First-principles data

With r²SCAN, we obtain for LiCa2C3H [P4/mbm] a mean Bader charge on lithium atoms of 0.87 e, a mean Bader charge on calcium atoms of 1.44 e, a mean Bader charge on carbon atoms of -0.98 e and a mean Bader charge on hydrogen atoms of -0.81 e.
With r2SCAN+rVV10, we obtain for C12H8CdN2O5 [P-1] a mean Bader charge on nitrogen atoms of -1.33 e, a mean Bader charge on hydrogen atoms of 0.24 e, a mean Bader charge on cadmium atoms of 1.38 e, a mean Bader charge on carbon atoms of 0.47 e and a mean Bader charge on oxygen atoms of -1.25 e.
With r²SCAN, we obtain for Ca2Ag3Al2 [C2/m] a mean Bader charge on calcium atoms of 1.37 e, a mean Bader charge on silver atoms of -1.15 e and a mean Bader charge on aluminum atoms of 0.36 e.
With r²SCAN, we obtain for Ti2FeAs [P2_1/m] a mean Bader charge on titanium atoms of 1.30 e, a mean Bader charge on iron atoms of -1.10 e and a mean Bader charge on arsenic atoms of -1.49 e.
With r²SCAN, we obtain for Pd2IrS2 [Ibam] a mean Bader charge on palladium atoms of 0.21 e, a mean Bader charge on iridium atoms of 0.21 e and a mean Bader charge on sulfur atoms of -0.32 e.
Calculations on CuMgGe2O6 [C2/c] with r2SCAN+U yield a mean Bader charge on copper atoms of 1.31 e, a mean Bader charge on magnesium atoms of 1.77 e, a mean Bader charge on germanium atoms of 2.45 e and a mean Bader charge on oxygen atoms of -1.33 e.
Calculations on CaMo13P9 [P-6m2] with r²SCAN yield a mean Bader charge on calcium atoms of 1.31 e, a mean Bader charge on molybdenum atoms of 0.63 e and a mean Bader charge on phosphorus atoms of -1.05 e.
With r²SCAN, we obtain for Pd5Pt3 [I-4m2] a mean Bader charge on palladium atoms of 0.09 e and a mean Bader charge on platinum atoms of -0.16 e.